{"formula": "Cu2 O5 Sr2", "sg": "Pbam, no. 55", "xc": "r2SCAN meta-GGA", "root-mean-square displacement of oxygen atoms along a at 298 K [angstrom]": 0.102, "rms vibrational amplitude of O in the b direction at 298 K [angstrom]": 0.096, "rms thermal displacement of O atoms parallel to c at 298 K [angstrom]": 0.086}
{"formula": "B1 Cl1 Mg2 N2", "sg": "Pbca, no. 61", "xc": "r2SCAN meta-GGA", "root-mean-square displacement of magnesium atoms along a at 298 K [angstrom]": 0.097, "rms vibrational amplitude of Mg in the b direction at 298 K [angstrom]": 0.110, "rms thermal displacement of Mg atoms parallel to c at 298 K [angstrom]": 0.113, "root-mean-square displacement of boron atoms along a at 298 K [angstrom]": 0.091, "rms vibrational amplitude of B in the b direction at 298 K [angstrom]": 0.085, "rms thermal displacement of B atoms parallel to c at 298 K [angstrom]": 0.084}
{"formula": "tetragonal praseodymium orthovanadate", "sg": "I4₁/amd, no. 141", "xc": "r2SCAN meta-GGA", "rms thermal displacement of Pr atoms parallel to c at 298 K [angstrom]": 0.060, "rms displacement of Pr perpendicular to c at 298 K [angstrom]": 0.080, "rms thermal displacement of V atoms parallel to c at 298 K [angstrom]": 0.057, "rms displacement of V perpendicular to c at 298 K [angstrom]": 0.080, "rms thermal displacement of O atoms parallel to c at 298 K [angstrom]": 0.085, "rms displacement of O perpendicular to c at 298 K [angstrom]": 0.110}
{"formula": "Mn2 Si2 Tb1", "sg": "I4/mmm, no. 139", "xc": "r2SCAN meta-GGA", "rms thermal displacement of Tb atoms parallel to c at 298 K [angstrom]": 0.076, "rms displacement of Tb perpendicular to c at 298 K [angstrom]": 0.068, "rms thermal displacement of Mn atoms parallel to c at 298 K [angstrom]": 0.069, "rms displacement of Mn perpendicular to c at 298 K [angstrom]": 0.074, "rms thermal displacement of Si atoms parallel to c at 298 K [angstrom]": 0.072, "rms displacement of Si perpendicular to c at 298 K [angstrom]": 0.075}
{"formula": "Cr1 La3 O6 S3 W1", "sg": "P6₃/m, no. 176", "xc": "r2SCAN meta-GGA", "rms thermal displacement of O atoms parallel to c at 298 K [angstrom]": 0.082, "rms displacement of O perpendicular to c at 298 K [angstrom]": 0.084, "rms thermal displacement of S atoms parallel to c at 298 K [angstrom]": 0.076, "rms displacement of S perpendicular to c at 298 K [angstrom]": 0.079}
{"formula": "Cu1 O2 Pt1", "sg": "Pmna, no. 53", "xc": "r2SCAN meta-GGA", "root-mean-square displacement of copper atoms along a at 298 K [angstrom]": 0.064, "rms vibrational amplitude of Cu in the b direction at 298 K [angstrom]": 0.084, "rms thermal displacement of Cu atoms parallel to c at 298 K [angstrom]": 0.084, "root-mean-square displacement of platinum atoms along a at 298 K [angstrom]": 0.055, "rms vibrational amplitude of Pt in the b direction at 298 K [angstrom]": 0.065, "rms thermal displacement of Pt atoms parallel to c at 298 K [angstrom]": 0.063}
{"formula": "stannite Cu2ZnGeSe4", "sg": "I-42m", "xc": "r2SCAN meta-GGA", "rms thermal displacement of Cu atoms parallel to c at 298 K [angstrom]": 0.130, "rms displacement of Cu perpendicular to c at 298 K [angstrom]": 0.126, "rms thermal displacement of Zn atoms parallel to c at 298 K [angstrom]": 0.119, "rms displacement of Zn perpendicular to c at 298 K [angstrom]": 0.113, "rms thermal displacement of Ge atoms parallel to c at 298 K [angstrom]": 0.092, "rms displacement of Ge perpendicular to c at 298 K [angstrom]": 0.091}
{"formula": "Cd3 Te4 Zn1", "sg": "I-42m, no. 121", "xc": "r²SCAN+rVV10", "rms thermal displacement of Cd atoms parallel to c at 298 K [angstrom]": 0.149, "rms displacement of Cd perpendicular to c at 298 K [angstrom]": 0.149, "rms thermal displacement of Zn atoms parallel to c at 298 K [angstrom]": 0.137, "rms displacement of Zn perpendicular to c at 298 K [angstrom]": 0.140, "rms thermal displacement of Te atoms parallel to c at 298 K [angstrom]": 0.124, "rms displacement of Te perpendicular to c at 298 K [angstrom]": 0.125}
{"formula": "LaAsTe", "sg": "Pnma", "xc": "r²SCAN+rVV10", "root-mean-square displacement of lanthanum atoms along a at 298 K [angstrom]": 0.080, "rms vibrational amplitude of La in the b direction at 298 K [angstrom]": 0.078, "rms thermal displacement of La atoms parallel to c at 298 K [angstrom]": 0.089, "root-mean-square displacement of arsenic atoms along a at 298 K [angstrom]": 0.096, "rms vibrational amplitude of As in the b direction at 298 K [angstrom]": 0.093, "rms thermal displacement of As atoms parallel to c at 298 K [angstrom]": 0.084}
{"formula": "Y3InO6", "sg": "R-3", "xc": "r2SCAN meta-GGA", "rms thermal displacement of Y atoms parallel to c at 298 K [angstrom]": 0.067, "rms displacement of Y perpendicular to c at 298 K [angstrom]": 0.062, "rms thermal displacement of In atoms parallel to c at 298 K [angstrom]": 0.067, "rms displacement of In perpendicular to c at 298 K [angstrom]": 0.062, "rms thermal displacement of O atoms parallel to c at 298 K [angstrom]": 0.082, "rms displacement of O perpendicular to c at 298 K [angstrom]": 0.075}
{"formula": "Sb8Te9", "sg": "R-3m", "xc": "r²SCAN+rVV10", "rms thermal displacement of Sb atoms parallel to c at 298 K [angstrom]": 0.149, "rms displacement of Sb perpendicular to c at 298 K [angstrom]": 0.111, "rms thermal displacement of Te atoms parallel to c at 298 K [angstrom]": 0.119, "rms displacement of Te perpendicular to c at 298 K [angstrom]": 0.101}
{"formula": "AlRhF6", "sg": "R-3", "xc": "r2SCAN meta-GGA", "rms thermal displacement of Al atoms parallel to c at 298 K [angstrom]": 0.067, "rms displacement of Al perpendicular to c at 298 K [angstrom]": 0.070, "rms thermal displacement of Rh atoms parallel to c at 298 K [angstrom]": 0.061, "rms displacement of Rh perpendicular to c at 298 K [angstrom]": 0.063, "rms thermal displacement of F atoms parallel to c at 298 K [angstrom]": 0.093, "rms displacement of F perpendicular to c at 298 K [angstrom]": 0.088}
{"formula": "wolframite-type scandium tantalate", "xc": "r2SCAN meta-GGA", "root-mean-square displacement of scandium atoms along a at 298 K [angstrom]": 0.066, "rms vibrational amplitude of Sc in the b direction at 298 K [angstrom]": 0.072, "rms thermal displacement of Sc atoms parallel to c at 298 K [angstrom]": 0.067, "root-mean-square displacement of tantalum atoms along a at 298 K [angstrom]": 0.060, "rms vibrational amplitude of Ta in the b direction at 298 K [angstrom]": 0.058, "rms thermal displacement of Ta atoms parallel to c at 298 K [angstrom]": 0.056}
{"formula": "Ag2 Al1 Bi1 S4", "sg": "Pmn2₁, no. 31", "xc": "r2SCAN meta-GGA", "root-mean-square displacement of aluminum atoms along a at 298 K [angstrom]": 0.112, "rms vibrational amplitude of Al in the b direction at 298 K [angstrom]": 0.134, "rms thermal displacement of Al atoms parallel to c at 298 K [angstrom]": 0.129, "root-mean-square displacement of sulfur atoms along a at 298 K [angstrom]": 0.128, "rms vibrational amplitude of S in the b direction at 298 K [angstrom]": 0.145, "rms thermal displacement of S atoms parallel to c at 298 K [angstrom]": 0.148}
{"formula": "Li5 O6 Tc1", "sg": "C2/m, no. 12", "xc": "r2SCAN meta-GGA", "root-mean-square displacement of oxygen atoms along a at 298 K [angstrom]": 0.077, "rms vibrational amplitude of O in the b direction at 298 K [angstrom]": 0.076, "rms thermal displacement of O atoms parallel to c at 298 K [angstrom]": 0.078}
{"formula": "Al1 Co2 O4", "sg": "Imma, no. 74", "xc": "r²SCAN+U", "root-mean-square displacement of cobalt atoms along a at 298 K [angstrom]": 0.057, "rms vibrational amplitude of Co in the b direction at 298 K [angstrom]": 0.057, "rms thermal displacement of Co atoms parallel to c at 298 K [angstrom]": 0.057, "root-mean-square displacement of aluminum atoms along a at 298 K [angstrom]": 0.055, "rms vibrational amplitude of Al in the b direction at 298 K [angstrom]": 0.061, "rms thermal displacement of Al atoms parallel to c at 298 K [angstrom]": 0.058}
{"formula": "B2 O6 Sc1 Y1", "sg": "R-3, no. 148", "xc": "r2SCAN meta-GGA", "rms thermal displacement of O atoms parallel to c at 298 K [angstrom]": 0.096, "rms displacement of O perpendicular to c at 298 K [angstrom]": 0.079}
{"formula": "SrAl2Ge2O8", "sg": "P-3", "xc": "r2SCAN meta-GGA", "rms thermal displacement of Sr atoms parallel to c at 298 K [angstrom]": 0.087, "rms displacement of Sr perpendicular to c at 298 K [angstrom]": 0.098, "rms thermal displacement of Al atoms parallel to c at 298 K [angstrom]": 0.081, "rms displacement of Al perpendicular to c at 298 K [angstrom]": 0.077, "rms thermal displacement of Ge atoms parallel to c at 298 K [angstrom]": 0.079, "rms displacement of Ge perpendicular to c at 298 K [angstrom]": 0.074}
{"formula": "Cu1 Mg2 O8 V2", "sg": "P2₁/c, no. 14", "xc": "r2SCAN meta-GGA", "root-mean-square displacement of vanadium atoms along a at 298 K [angstrom]": 0.062, "rms vibrational amplitude of V in the b direction at 298 K [angstrom]": 0.062, "rms thermal displacement of V atoms parallel to c at 298 K [angstrom]": 0.069, "root-mean-square displacement of oxygen atoms along a at 298 K [angstrom]": 0.081, "rms vibrational amplitude of O in the b direction at 298 K [angstrom]": 0.080, "rms thermal displacement of O atoms parallel to c at 298 K [angstrom]": 0.084}
{"formula": "CoNb2S6", "sg": "P-1", "xc": "r²SCAN+rVV10", "root-mean-square displacement of cobalt atoms along a at 298 K [angstrom]": 0.103, "rms vibrational amplitude of Co in the b direction at 298 K [angstrom]": 0.131, "rms thermal displacement of Co atoms parallel to c at 298 K [angstrom]": 0.077, "root-mean-square displacement of niobium atoms along a at 298 K [angstrom]": 0.096, "rms vibrational amplitude of Nb in the b direction at 298 K [angstrom]": 0.073, "rms thermal displacement of Nb atoms parallel to c at 298 K [angstrom]": 0.072}
{"formula": "CdI2-type magnesium iodide", "sg": "P-3m1, no. 164", "xc": "r²SCAN+rVV10", "rms thermal displacement of Mg atoms parallel to c at 298 K [angstrom]": 0.165, "rms displacement of Mg perpendicular to c at 298 K [angstrom]": 0.130, "rms thermal displacement of I atoms parallel to c at 298 K [angstrom]": 0.140, "rms displacement of I perpendicular to c at 298 K [angstrom]": 0.127}
{"formula": "K1 Na1 Se1", "sg": "Pnma, no. 62", "xc": "r²SCAN+rVV10", "root-mean-square displacement of potassium atoms along a at 298 K [angstrom]": 0.141, "rms vibrational amplitude of K in the b direction at 298 K [angstrom]": 0.143, "rms thermal displacement of K atoms parallel to c at 298 K [angstrom]": 0.155, "root-mean-square displacement of sodium atoms along a at 298 K [angstrom]": 0.147, "rms vibrational amplitude of Na in the b direction at 298 K [angstrom]": 0.135, "rms thermal displacement of Na atoms parallel to c at 298 K [angstrom]": 0.138}
{"formula": "Ba7Sc(BO3)6", "sg": "R-3", "xc": "r2SCAN meta-GGA", "rms thermal displacement of Ba atoms parallel to c at 298 K [angstrom]": 0.100, "rms displacement of Ba perpendicular to c at 298 K [angstrom]": 0.105, "rms thermal displacement of Sc atoms parallel to c at 298 K [angstrom]": 0.076, "rms displacement of Sc perpendicular to c at 298 K [angstrom]": 0.083, "rms thermal displacement of B atoms parallel to c at 298 K [angstrom]": 0.089, "rms displacement of B perpendicular to c at 298 K [angstrom]": 0.094}
{"formula": "Co1 Ni1 O6 Y2", "sg": "P2₁/c, no. 14", "xc": "r²SCAN+U", "root-mean-square displacement of cobalt atoms along a at 298 K [angstrom]": 0.054, "rms vibrational amplitude of Co in the b direction at 298 K [angstrom]": 0.054, "rms thermal displacement of Co atoms parallel to c at 298 K [angstrom]": 0.053, "root-mean-square displacement of oxygen atoms along a at 298 K [angstrom]": 0.074, "rms vibrational amplitude of O in the b direction at 298 K [angstrom]": 0.073, "rms thermal displacement of O atoms parallel to c at 298 K [angstrom]": 0.073}